Calculated properties

Q: What does ωB97M-V/SMD//B3LYP-D4 give for the aqueous cleavage of the Si-N bond of Si(NHSiH3)3-NH2 (a cluster model of silicon nitride) by OH⁻ (3 further explicit waters, etchant at 1 mol/L, associative path) (remark: this method missed its lab check; the change with temperature is unreliable; ωB97M-V's Si-N barriers are far below those from measured etch rates)?
A: The Gibbs free energy barrier at 80 °C (largest rise from the reactants or any preceding minimum) is 65.0 kJ mol⁻¹ and the lg(k/s⁻¹) per bond from Eyring theory at 80 °C and c(etchant) = 1 mol/L is 3.3.

Q: What does ωB97M-V/SMD//B3LYP-D4 give for Ge-N scission by H3PO4 at an oxidized Ge nitride surface (aqueous, cluster model Ge(OH)3-NHGe(OH)3) (3 further explicit waters, etchant at 1 mol/L, associative path) (remark: this method missed its lab check; the change with temperature is unreliable)?
A: The Gibbs free energy barrier at 80 °C (largest rise from the reactants or any preceding minimum) is 28.5 kJ mol⁻¹, the lg(k/s⁻¹) per bond from Eyring theory at 80 °C and c(etchant) = 1 mol/L is 8.7, the Gibbs free energy barrier at 160 °C (largest rise from the reactants or any preceding minimum) is 48.3 kJ mol⁻¹ and the lg(k/s⁻¹) per bond from Eyring theory at 160 °C and c(etchant) = 1 mol/L is 7.1.

Q: What does ωB97M-V/SMD//B3LYP-D4 give for the reaction Si(OH)3-OH + H2O (Si–O cleavage, aq) (3 further explicit waters, in pure water, associative path) (remark: this method missed its lab check; the change with temperature is unreliable)?
A: The Gibbs free energy barrier at 80 °C (largest rise from the reactants or any preceding minimum) is 103.5 kJ mol⁻¹, the lg(k/s⁻¹) per bond from Eyring theory in pure H2O at 80 °C is -2.4, the Gibbs free energy barrier at 160 °C (largest rise from the reactants or any preceding minimum) is 118.8 kJ mol⁻¹ and the lg(k/s⁻¹) per bond from Eyring theory in pure H2O at 160 °C is -1.4.

Task: estimate the ωB97M-V/SMD//B3LYP-D4 result for the aqueous cleavage of the Si-O bond of SiF3-OSO2OH (a cluster model of SiO2 in sulfuric acid) by acid hydrolysis with H3O⁺ (3 further explicit waters, etchant at 1 mol/L, associative path) (remark: this method missed its lab check; the change with temperature is unreliable; a lower path may exist; probably too high, as the hydronium must stay beside the bond).
Answer: Gibbs free energy barrier at 80 °C (largest rise from the reactants or any preceding minimum) 29.5 kJ mol⁻¹, lg(k/s⁻¹) per bond from Eyring theory at 80 °C and c(etchant) = 1 mol/L 8.5, Gibbs free energy barrier at 160 °C (largest rise from the reactants or any preceding minimum) 47.2 kJ mol⁻¹ and lg(k/s⁻¹) per bond from Eyring theory at 160 °C and c(etchant) = 1 mol/L 7.3

Task: estimate the ωB97M-V/SMD//B3LYP-D4 result for the reaction of H3PO4 with SiF3–OGe(OH)3 (model compound for oxidized SiGe) that cleaves the Si–O linkage in aqueous solution (3 further explicit waters, etchant at 1 mol/L, associative path) (remark: this method missed its lab check; the change with temperature is unreliable).
Answer: Gibbs free energy barrier at 80 °C (largest rise from the reactants or any preceding minimum) 50.3 kJ mol⁻¹, lg(k/s⁻¹) per bond from Eyring theory at 80 °C and c(etchant) = 1 mol/L 5.4, Gibbs free energy barrier at 160 °C (largest rise from the reactants or any preceding minimum) 70.0 kJ mol⁻¹ and lg(k/s⁻¹) per bond from Eyring theory at 160 °C and c(etchant) = 1 mol/L 4.5

Q: What does ωB97M-V/SMD//B3LYP-D4 give for Ga–As bond cleavage in Ga(OH)2(H2O)-AsH2 (a cluster model of GaAs) by OH⁻ in aqueous solution (no further explicit waters, etchant at 1 mol/L, hydrolysis) (remark: this method missed its lab check; the change with temperature is unreliable; the metal has fewer neighbors than in many solids, so may react far more easily than its film; the metal may hold too few waters; with so few waters the separated reactants lie too high, so the etchant seems too reactive; ωB97M-V's barriers on metals are below measured ones)?
A: The Gibbs free energy barrier at 80 °C (largest rise from the reactants or any preceding minimum) is 88.7 kJ mol⁻¹ and the lg(k/s⁻¹) per bond from Eyring theory at 80 °C and c(etchant) = 1 mol/L is -0.3.

Q: What does ωB97M-V/SMD//B3LYP-D4 give for the aqueous cleavage of the Si-Ge bond of SiH2(GeH3)-GeH3 (a cluster model of SiGe) by HF2⁻ with NH4⁺ (3 further explicit waters, etchant at 1 mol/L, its parts already together, associative path) (remark: this method missed its lab check; the change with temperature is unreliable; rough, as its top isn't a saddle; ωB97M-V's barriers for Ge and SiGe are far above those from measured etch rates)?
A: The Gibbs free energy barrier at 80 °C (largest rise from the reactants or any preceding minimum) is 95.1 kJ mol⁻¹ and the log10 of the Eyring rate constant per bond (s⁻¹) at 80 °C and 1 M preassociated etchant is -1.2.

Q: What does ωB97M-V/SMD//B3LYP-D4 give for the aqueous oxidation of the Si-Si bond of SiH3-SiH3 (a cluster model of silicon) by H2O2 (3 further explicit waters, etchant at 1 mol/L, multistep oxidation) (remark: this method missed its lab check; the change with temperature is unreliable)?
A: The Gibbs free energy barrier at 80 °C (largest rise from the reactants or any preceding minimum) is 148.0 kJ mol⁻¹ and the lg(k/s⁻¹) per bond from Eyring theory at 80 °C and c(etchant) = 1 mol/L is -9.0.

Task: estimate the ωB97M-V/SMD//B3LYP-D4 result for HF2⁻-mediated Si–O bond breaking with NH4⁺ participation in the SiO2 model compound Si(OH)2F-OSi(OH)3 in water (3 further explicit waters, etchant at 1 mol/L, its parts already together, associative path) (remark: this method missed its lab check; the change with temperature is unreliable).
Answer: Gibbs free energy barrier at 80 °C (largest rise from the reactants or any preceding minimum) 54.3 kJ mol⁻¹ and log10 of the Eyring rate constant per bond (s⁻¹) at 80 °C and 1 M preassociated etchant 4.8

Task: estimate the ωB97M-V/SMD//B3LYP-D4 result for the Al-N bond-breaking step in wet etching by aqueous OH⁻ (with AlN in alkali modeled as the [Al(OH)3-NH2]⁻ cluster) (3 further explicit waters, etchant at 1 mol/L, hydrolysis) (remark: this method missed its lab check; the change with temperature is unreliable; continuum solvation is poor at so high a charge; the metal has fewer neighbors than in many solids, so may react far more easily than its film; the metal may hold too few waters; ωB97M-V's barriers on metals are below measured ones).
Answer: Gibbs free energy barrier at 80 °C (largest rise from the reactants or any preceding minimum) 7.3 kJ mol⁻¹ and lg(k/s⁻¹) per bond from Eyring theory at 80 °C and c(etchant) = 1 mol/L 11.8

Q: What does ωB97M-V/SMD//B3LYP-D4 give for Si(CH3)(OH)2–OSiH3 + OH⁻(aq) (Si–O cleavage, low-k SiCOH cluster model) (3 further explicit waters, etchant at 1 mol/L, associative path) (remark: this method missed its lab check; the change with temperature is unreliable)?
A: The Gibbs free energy barrier at 80 °C (largest rise from the reactants or any preceding minimum) is 64.4 kJ mol⁻¹ and the lg(k/s⁻¹) per bond from Eyring theory at 80 °C and c(etchant) = 1 mol/L is 3.3.

Q: What does ωB97M-V/SMD//B3LYP-D4 give for the aqueous reaction of the HF2⁻ ion with Ge(OH)3-NHGe(OH)3 (a model cluster for the oxidised surface of germanium nitride) that breaks the Ge–N bond (3 further explicit waters, etchant at 1 mol/L, associative path) (remark: this method missed its lab check; the change with temperature is unreliable)?
A: The Gibbs free energy barrier at 80 °C (largest rise from the reactants or any preceding minimum) is 36.3 kJ mol⁻¹ and the lg(k/s⁻¹) per bond from Eyring theory at 80 °C and c(etchant) = 1 mol/L is 7.5.

Q: What does ωB97M-V/SMD//B3LYP-D4 give for the H3PO4-assisted hydrolysis of the Si–N bond of Si(NH2)2-NH in the Si(NH2)2NH(SiH2NH) ring (a silicon nitride cluster model) in aqueous solution (3 further explicit waters, etchant at 1 mol/L, associative path) (remark: this method missed its lab check; the change with temperature is unreliable; probably overstates the barrier, as another protonated group would leave first; another path, with a much lower barrier, may be taken instead; ωB97M-V's Si-N barriers are far below those from measured etch rates)?
A: The Gibbs free energy barrier at 80 °C (largest rise from the reactants or any preceding minimum) is 85.8 kJ mol⁻¹, the lg(k/s⁻¹) per bond from Eyring theory at 80 °C and c(etchant) = 1 mol/L is 0.2, the Gibbs free energy barrier at 160 °C (largest rise from the reactants or any preceding minimum) is 86.2 kJ mol⁻¹ and the lg(k/s⁻¹) per bond from Eyring theory at 160 °C and c(etchant) = 1 mol/L is 2.6.

Q: What does ωB97M-V/SMD//B3LYP-D4 give for Ti silicate Ti-O scission by OH⁻ (Ti(OH)3-OSi(OH)3 cluster, aqueous phase) (3 further explicit waters, etchant at 1 mol/L, hydrolysis) (remark: this method missed its lab check; the change with temperature is unreliable; the vibrations don't confirm a saddle; the metal has fewer neighbors than in many solids, so may react far more easily than its film; the metal may hold too few waters; ωB97M-V's barriers on metals are below measured ones; forms with a further bridge, which can be much lower, were left out)?
A: The Gibbs free energy barrier at 80 °C (largest rise from the reactants or any preceding minimum) is 42.4 kJ mol⁻¹ and the lg(k/s⁻¹) per bond from Eyring theory at 80 °C and c(etchant) = 1 mol/L is 6.6.

Q: What does ωB97M-V/SMD//B3LYP-D4 give for the aqueous oxidation of the Si-Si bond of SiH(OSiH3)2-SiH3 (a cluster model of silicon's native oxide) by H2O2 (3 further explicit waters, etchant at 1 mol/L, multistep oxidation) (remark: this method missed its lab check; the change with temperature is unreliable)?
A: The Gibbs free energy barrier at 80 °C (largest rise from the reactants or any preceding minimum) is 119.1 kJ mol⁻¹ and the lg(k/s⁻¹) per bond from Eyring theory at 80 °C and c(etchant) = 1 mol/L is -4.7.

Q: What does ωB97M-V/SMD//B3LYP-D4 give for the aqueous oxidation of the Si-Si bond of SiHF2-SiH3 (a cluster model of silicon) by H2O2 (3 further explicit waters, etchant at 1 mol/L, multistep oxidation) (remark: this method missed its lab check; the change with temperature is unreliable)?
A: The Gibbs free energy barrier at 80 °C (largest rise from the reactants or any preceding minimum) is 71.5 kJ mol⁻¹ and the lg(k/s⁻¹) per bond from Eyring theory at 80 °C and c(etchant) = 1 mol/L is 2.3.

Q: What does ωB97M-V/SMD//B3LYP-D4 give for the wet-etch reaction in which aqueous HF2⁻ breaks the Ge-Ge bond of germanium modeled as a Ge(GeH3)2(OH)-GeH3 cluster (3 further explicit waters, etchant at 1 mol/L, direct path with no adduct) (remark: this method missed its lab check; the change with temperature is unreliable; ωB97M-V's barriers for Ge and SiGe are far above those from measured etch rates)?
A: The Gibbs free energy barrier at 80 °C (largest rise from the reactants or any preceding minimum) is 145.7 kJ mol⁻¹ and the lg(k/s⁻¹) per bond from Eyring theory at 80 °C and c(etchant) = 1 mol/L is -8.7.

Task: estimate the ωB97M-V/SMD//B3LYP-D4 result for the breaking of the Ge-O bond in a cluster model of SiGe, GeH2(SiH3)-OH, on reaction with HF in the aqueous phase (3 further explicit waters, etchant at 1 mol/L, associative path) (remark: this method missed its lab check; the change with temperature is unreliable).
Answer: Gibbs free energy barrier at 80 °C (largest rise from the reactants or any preceding minimum) 74.0 kJ mol⁻¹ and lg(k/s⁻¹) per bond from Eyring theory at 80 °C and c(etchant) = 1 mol/L 1.9

Task: estimate the ωB97M-V/SMD//B3LYP-D4 result for the aqueous cleavage of the Si-O bond of Si(OH)2-O in the ring Si(OH)2O(SiH2O)4 (a cluster model of SiO2) by acid hydrolysis with H3O⁺ (3 further explicit waters, etchant at 1 mol/L, associative path) (remark: this method missed its lab check; the change with temperature is unreliable; probably too high, as the hydronium must stay beside the bond).
Answer: Gibbs free energy barrier at 80 °C (largest rise from the reactants or any preceding minimum) 99.6 kJ mol⁻¹, lg(k/s⁻¹) per bond from Eyring theory at 80 °C and c(etchant) = 1 mol/L -1.9, Gibbs free energy barrier at 160 °C (largest rise from the reactants or any preceding minimum) 117.2 kJ mol⁻¹ and lg(k/s⁻¹) per bond from Eyring theory at 160 °C and c(etchant) = 1 mol/L -1.2

Task: estimate the ωB97M-V/SMD//B3LYP-D4 result for the aqueous cleavage of the Nb-N bond of NbO(OH)2-NHNbO(OH)2 (a cluster model of the oxidised surface of a nitride of Nb) by HF (3 further explicit waters, etchant at 1 mol/L, a path on which the metal first binds the new group) (remark: this method missed its lab check; the change with temperature is unreliable; the metal has fewer neighbors than in many solids, so may react far more easily than its film; the metal may hold too few waters; ωB97M-V's barriers on metals are below measured ones; forms with a further bridge, which can be much lower, were left out).
Answer: Gibbs free energy barrier at 80 °C (largest rise from the reactants or any preceding minimum) 42.4 kJ mol⁻¹ and lg(k/s⁻¹) per bond from Eyring theory at 80 °C and c(etchant) = 1 mol/L 6.6

Task: estimate the ωB97M-V/SMD//B3LYP-D4 result for the aqueous cleavage of the Si-Si bond of SiH2(OH)-Si(OH)3 (a cluster model of silicon) by HF (3 further explicit waters, etchant at 1 mol/L, associative path) (remark: this method missed its lab check; the change with temperature is unreliable).
Answer: ΔG‡(80 °C, largest rise from reactants or any earlier minimum, incl. off-path) 93.3 kJ mol⁻¹ and lg(k/s⁻¹) per bond from Eyring theory at 80 °C and c(etchant) = 1 mol/L -0.9

Task: estimate the ωB97M-V/SMD//B3LYP-D4 result for the aqueous cleavage of the Ge-Ge bond of GeH3-GeH3 (a cluster model of germanium) by F⁻ (3 further explicit waters, etchant at 1 mol/L, direct path with no adduct) (remark: this method missed its lab check; the change with temperature is unreliable; ωB97M-V's barriers for Ge and SiGe are far above those from measured etch rates).
Answer: Gibbs free energy barrier at 80 °C (largest rise from the reactants or any preceding minimum) 161.3 kJ mol⁻¹ and lg(k/s⁻¹) per bond from Eyring theory at 80 °C and c(etchant) = 1 mol/L -11.0

Q: What does ωB97M-V/SMD//B3LYP-D4 give for Ge-Ge bond oxidation by HO2⁻ in water (Ge cluster model Ge(GeH3)3-GeH3) (3 further explicit waters, etchant at 1 mol/L, multistep oxidation) (remark: this method missed its lab check; the change with temperature is unreliable; ωB97M-V's barriers for Ge and SiGe are far above those from measured etch rates)?
A: The Gibbs free energy barrier at 80 °C (largest rise from the reactants or any preceding minimum) is 121.5 kJ mol⁻¹ and the lg(k/s⁻¹) per bond from Eyring theory at 80 °C and c(etchant) = 1 mol/L is -5.1.

Task: estimate the ωB97M-V/SMD//B3LYP-D4 result for the breaking of the Si-O bond in a cluster model of SiO2, Si(OH)2F-OSiH3, on reaction with NH3 in the aqueous phase (3 further explicit waters, etchant at 1 mol/L, associative path) (remark: this method missed its lab check; the change with temperature is unreliable).
Answer: Gibbs free energy barrier at 80 °C (largest rise from the reactants or any preceding minimum) 106.4 kJ mol⁻¹ and lg(k/s⁻¹) per bond from Eyring theory at 80 °C and c(etchant) = 1 mol/L -2.9

Task: estimate the ωB97M-V/SMD//B3LYP-D4 result for Ge–Si bond cleavage in Ge(SiH3)(OH)2-SiH3 (a cluster model of SiGe) by HF2⁻ in aqueous solution (1 further explicit water, etchant at 1 mol/L, associative path) (remark: this method missed its lab check; the change with temperature is unreliable; rough, as its top isn't a saddle; with so few waters the separated reactants lie too high, so the etchant seems too reactive; ωB97M-V's barriers for Ge and SiGe are far above those from measured etch rates).
Answer: Gibbs free energy barrier at 80 °C (largest rise from the reactants or any preceding minimum) 139.3 kJ mol⁻¹ and lg(k/s⁻¹) per bond from Eyring theory at 80 °C and c(etchant) = 1 mol/L -7.7

Task: estimate the ωB97M-V/SMD//B3LYP-D4 result for Si-F bond cleavage in Si(SiH3)3-F (cluster model of halogen-etched Si) by aqueous OH⁻ (1 further explicit water, etchant at 1 mol/L, associative path) (remark: this method missed its lab check; the change with temperature is unreliable; rough, as its top isn't a saddle; with so few waters the separated reactants lie too high, so the etchant seems too reactive).
Answer: Gibbs free energy barrier at 80 °C (largest rise from the reactants or any preceding minimum) 36.5 kJ mol⁻¹ and lg(k/s⁻¹) per bond from Eyring theory at 80 °C and c(etchant) = 1 mol/L 7.5

Q: What does ωB97M-V/SMD//B3LYP-D4 give for the aqueous oxidation of the Si-H bond of Si(AsH2)(SiH3)(OH)-H (a cluster model of silicon with arsenic) by peracetic acid (3 further explicit waters, etchant at 1 mol/L, one-step oxidation) (remark: this method missed its lab check; the change with temperature is unreliable)?
A: The Gibbs free energy barrier at 80 °C (largest rise from the reactants or any preceding minimum) is 126.9 kJ mol⁻¹ and the lg(k/s⁻¹) per bond from Eyring theory at 80 °C and c(etchant) = 1 mol/L is -5.9.

Task: estimate the ωB97M-V/SMD//B3LYP-D4 result for F⁻-induced Si–Si bond scission in the silicon model cluster Si(SiH3)2(OH)–SiH3 in water (3 further explicit waters, etchant at 1 mol/L, associative path) (remark: this method missed its lab check; the change with temperature is unreliable).
Answer: Gibbs free energy barrier at 80 °C (largest rise from the reactants or any preceding minimum) 78.0 kJ mol⁻¹ and lg(k/s⁻¹) per bond from Eyring theory at 80 °C and c(etchant) = 1 mol/L 1.3

Task: estimate the ωB97M-V/SMD//B3LYP-D4 result for Si–N bond cleavage in Si(NH2)3-NHSiH3 (a silicon nitride cluster model) by HF2⁻ with NH4⁺ in aqueous solution (3 further explicit waters, etchant at 1 mol/L, its parts already together, associative path) (remark: this method missed its lab check; the change with temperature is unreliable; probably overstates the barrier, as another protonated group would leave first; ωB97M-V's Si-N barriers are far below those from measured etch rates).
Answer: ΔG‡(80 °C, largest rise from reactants or any earlier minimum, incl. off-path) 43.1 kJ mol⁻¹ and log10 of the Eyring rate constant per bond (s⁻¹) at 80 °C and 1 M preassociated etchant 6.5

Task: estimate the ωB97M-V/SMD//B3LYP-D4 result for the reaction in water in which ethaneperoxoic acid oxidizes the germanium cluster model GeH(GeH3)2-H at its Ge–H bond (3 further explicit waters, etchant at 1 mol/L, one-step oxidation) (remark: this method missed its lab check; the change with temperature is unreliable; B3LYP-D4 and ωB97M-V disagree, so the saddle may be misplaced; probably too high, as this functional overestimates saddles with a long O-O bond; ωB97M-V's barriers for Ge and SiGe are far above those from measured etch rates).
Answer: Gibbs free energy barrier at 80 °C (largest rise from the reactants or any preceding minimum) 134.1 kJ mol⁻¹ and lg(k/s⁻¹) per bond from Eyring theory at 80 °C and c(etchant) = 1 mol/L -7.0

Q: What does ωB97M-V/SMD//B3LYP-D4 give for Ge–Si bond cleavage in Ge(SiH3)3-SiH3 (a cluster model of SiGe) by HF2⁻ in aqueous solution (3 further explicit waters, etchant at 1 mol/L, direct path with no adduct) (remark: this method missed its lab check; the change with temperature is unreliable; ωB97M-V's barriers for Ge and SiGe are far above those from measured etch rates)?
A: The Gibbs free energy barrier at 80 °C (largest rise from the reactants or any preceding minimum) is 187.0 kJ mol⁻¹ and the lg(k/s⁻¹) per bond from Eyring theory at 80 °C and c(etchant) = 1 mol/L is -14.8.

Task: estimate the ωB97M-V/SMD//B3LYP-D4 result for the aqueous oxidation of the Ge-H bond of GeF3-H by peracetic acid (3 further explicit waters, etchant at 1 mol/L, multistep oxidation) (remark: this method missed its lab check; the change with temperature is unreliable; probably too high, as this functional overestimates saddles with a long O-O bond; ωB97M-V's barriers for Ge and SiGe are far above those from measured etch rates).
Answer: Gibbs free energy barrier at 80 °C (largest rise from the reactants or any preceding minimum) 119.1 kJ mol⁻¹ and lg(k/s⁻¹) per bond from Eyring theory at 80 °C and c(etchant) = 1 mol/L -4.7